crystal; space group; case; method; remark; result
Ga2 N2 Nb1 Sn3; P3m1, #156; -; SevenNet-0 (machine-learned potential); without LO-TO splitting; top zone-centre optical mode 448 cm^-1
Ge1 La4 O4 Pb3; I4mm, #107; fixed La4SnPb3O4 cell; HSE12s+SOC; doubtful; near-Fermi-level density of states (DOS, window half-width ≈ 0.4 eV) 0.231 states/eV per atom
Br1 H1 Na2 O1; P21/m, #11; -; SevenNet-l3i5 (machine-learned potential); -; volume per atom 18 Å^3/atom
TaGa; P21/m; -; PBEsol; -; volume per atom 16 Å^3/atom
ZrNbSn; I4/mmm; +3% biaxial strain in the (110) plane; WC; -; near-Fermi-level density of states (DOS, window half-width ≈ 0.2 eV) 0.623 states/eV per atom
Ca1 O2 Sr1; I41/amd, #141; +1.5% uniaxial strain parallel to [110]; rigid-ion Morse (force field); -; volume per atom 15 Å^3/atom
In2Ni2BiSb; P-4m2; -; PBEsol; -; calculated Eg 0.0 eV
Ca1 Co1 Sn1; P4/nmm, #129; -; HSE06; -; wavenumber of the lowest-lying optical phonon at the Brillouin zone centre (negative if imaginary) 81.64 cm^-1
As1 Bi2 Cs4 P1 Sr4; I4mm, #107; -; HSE06; -; calculated minimum direct energy gap 1.487 eV
Cd3 Hg1 Se4; P-43m, #215; -; r²SCAN-L; -; calculated Eg 0.4 eV
V2Mn; I4/mmm; -; PBEsol; -; wavenumber of the lowest-lying optical phonon at the Brillouin zone centre (negative if imaginary) 228.9 cm^-1
Rb2TeS2; Cmc21; -; r2SCAN; without LO-TO splitting; top zone-centre optical mode 342 cm^-1
Cu1 Li1 Mg1 S4 Sn1; I-4, #82; -; PBEsol; -; enthalpy of formation -0.8 eV atom⁻¹
Sc2ZnIn; P4/mmm; -; PBEsol; -; calculated Eg 0.0 eV
Cd1 Cl6 Rh1 Tl1; P312, #149; -1% biaxial strain parallel to (10-10); PBEsol; -; calculated Eg 1.5 eV
SiBiTe3; P-31m; -; PET-OMAD-S+D3(BJ) (machine-learned potential); -; incompressibility 33 GPa